Within collision-limit rate theory on r²SCAN-D4//ωB97X-D3(BJ), the ligand redistribution TaHF₄(g) + BH₃(g) → TaH₂F₃(g) + BH₂F(g) (remark: not checked against measurements; no saddle was found, and the real rate may be far lower; the pair may be trapped as a complex) is found to have a base-10 logarithm of an upper limit to the limiting high-pressure rate constant k∞ in cm³ molecule⁻¹ s⁻¹ at 100 °C of -14.6, a base-10 logarithm of an upper limit to the limiting high-pressure rate constant k∞ in cm³ molecule⁻¹ s⁻¹ at 200 °C of -13.3, a base-10 logarithm of an upper limit to the limiting high-pressure rate constant k∞ in cm³ molecule⁻¹ s⁻¹ at 300 °C of -12.5 and a base-10 logarithm of an upper limit to the limiting high-pressure rate constant k∞ in cm³ molecule⁻¹ s⁻¹ at 400 °C of -11.9.
Within collision-limit rate theory on r²SCAN-D4//ωB97X-D3(BJ), the gas-phase insertion ScCp2Cl + SiCl2 → Sc(SiCl3)Cp2 (remark: the same calculation in ωB97M-V missed its lab check on rates; no saddle was found, and the real rate may be far lower; may be far slower at low pressure; the bond is only partly broken in the product) is found to have a base-10 logarithm of an upper limit to the limiting high-pressure rate constant k∞ in cm³ molecule⁻¹ s⁻¹ at 100 °C of -9.6, a base-10 logarithm of an upper limit to the limiting high-pressure rate constant k∞ in cm³ molecule⁻¹ s⁻¹ at 200 °C of -9.5, a base-10 logarithm of an upper limit to the limiting high-pressure rate constant k∞ in cm³ molecule⁻¹ s⁻¹ at 300 °C of -9.5 and a base-10 logarithm of an upper limit to the limiting high-pressure rate constant k∞ in cm³ molecule⁻¹ s⁻¹ at 400 °C of -9.4.
Within collision-limit rate theory on PBE0-D3(BJ)//ωB97X-D3(BJ), the gas-phase reaction MoH(O)₂Br + H₂ → MoH₂(O)₂ + HBr (remark: the same calculation in ωB97M-V missed its lab check on rates; no saddle was found, and the real rate may be far lower) is found to have a base-10 logarithm of an upper limit to the limiting high-pressure rate constant k∞ in cm³ molecule⁻¹ s⁻¹ at 100 °C of -28.7, a base-10 logarithm of an upper limit to the limiting high-pressure rate constant k∞ in cm³ molecule⁻¹ s⁻¹ at 200 °C of -24.5, a base-10 logarithm of an upper limit to the limiting high-pressure rate constant k∞ in cm³ molecule⁻¹ s⁻¹ at 300 °C of -21.7 and a base-10 logarithm of an upper limit to the limiting high-pressure rate constant k∞ in cm³ molecule⁻¹ s⁻¹ at 400 °C of -19.8.
the gas-phase abstraction B(CH3)3 + F → B(CH2)(CH3)2 + HF was studied in collision theory for hard spheres 5 Å across (remark: not checked against measurements; no saddle was found, and the real rate may be far lower; one step's saddle wasn't found in DFT), where its base-10 logarithm of an upper limit to the limiting high-pressure rate constant k∞ in cm³ molecule⁻¹ s⁻¹ at 100 °C equals -9.2, its base-10 logarithm of an upper limit to the limiting high-pressure rate constant k∞ in cm³ molecule⁻¹ s⁻¹ at 200 °C equals -9.2, its base-10 logarithm of an upper limit to the limiting high-pressure rate constant k∞ in cm³ molecule⁻¹ s⁻¹ at 300 °C equals -9.1 and its base-10 logarithm of an upper limit to the limiting high-pressure rate constant k∞ in cm³ molecule⁻¹ s⁻¹ at 400 °C equals -9.1.
Within collision-limit rate theory on r²SCAN-D4//ωB97X-D3(BJ), the gas-phase ligand exchange TiH3F + BH3 → TiH4 + BH2F (remark: not checked against measurements; no saddle was found, and the real rate may be far lower; the pair may be trapped as a complex) is found to have a base-10 logarithm of an upper limit to the limiting high-pressure rate constant k∞ in cm³ molecule⁻¹ s⁻¹ at 100 °C of -23.9, a base-10 logarithm of an upper limit to the limiting high-pressure rate constant k∞ in cm³ molecule⁻¹ s⁻¹ at 200 °C of -20.8, a base-10 logarithm of an upper limit to the limiting high-pressure rate constant k∞ in cm³ molecule⁻¹ s⁻¹ at 300 °C of -18.7 and a base-10 logarithm of an upper limit to the limiting high-pressure rate constant k∞ in cm³ molecule⁻¹ s⁻¹ at 400 °C of -17.3.